NiRu2Mo3 (11-20) surface (P-6m2), 8.2 Å slab
functional: LDA
remark: doubtful: it includes the strain energy of another functional's geometry
surface energy per unit area: 3.2 J m-2

ZnRhScMg (110) surface (F-43m), 6.8 Å slab
functional: PBEsol
surface energy per unit area: 1.3 J m-2

SnSrO3 (110) surface (Cmcm), 9.2 Å slab
functional: r²SCAN+D3(BJ)
surface energy per unit area: 1.5 J m-2

Ba3SiI2 (Fddd), (010) surface, 10.4 Å film
functional: r2SCAN
surface energy per unit area: 0.3 J m-2

CoLaPoO6 (11-20) surface (P312), 5.2 Å slab
functional: vdW-DF2
remark: doubtful: it includes the strain energy of another functional's geometry
surface energy per unit area: 0.5 J m-2

Al5W2 (100) surface (P4/mbm), 18.2 Å slab
functional: HSE06
remark: doubtful: it includes the strain energy of another functional's geometry
surface energy per unit area: 2.3 J m-2

GaHg2CsTe4 (001) surface (I222), 4.7 Å slab
functional: r2SCAN
surface energy per unit area: 0.1 J m-2

NiCo2Ru2Si10 (110) surface (C2/m), 9.1 Å slab
functional: HSE06
remark: doubtful: it includes the strain energy of another functional's geometry
surface energy per unit area: 1.9 J m-2

NiTaSi (10-10) surface (P-62m), 21.2 Å slab
functional: HSE06
remark: doubtful: it includes the strain energy of another functional's geometry
surface energy per unit area: 3.0 J m-2

BiAgCa (10-10) surface (P63mc), 4.2 Å slab
functional: r²SCAN+D4
surface energy per unit area: 0.8 J m-2

Sn4Co (100) surface (P4/nbm), 12.4 Å slab
functional: PBEsol
surface energy per unit area: 1.0 J m-2

Al3GaBAs5 (100) surface (Imm2), 5.8 Å slab
functional: r2SCAN
remark: doubtful: it includes the strain energy of another functional's geometry
surface energy per unit area: 0.9 J m-2

Nb2W2Mo3 (C2/m), (001) surface, 21.1 Å film
functional: HSE06
remark: doubtful: it includes the strain energy of another functional's geometry
surface energy per unit area: 3.7 J m-2

AuPtNb (001) surface (Cmcm), 11.6 Å slab
functional: PBEsol
surface energy per unit area: 2.2 J m-2

Cu2GeS3 (100) surface (Imm2), 3.7 Å slab
functional: N12
remark: doubtful: it includes the strain energy of another functional's geometry
surface energy per unit area: 0.2 J m-2

Cu2BaP2 (100) surface (P4/nmm), 8.5 Å slab
functional: vdW-DF-cx
remark: doubtful: it includes the strain energy of another functional's geometry
surface energy per unit area: 1.2 J m-2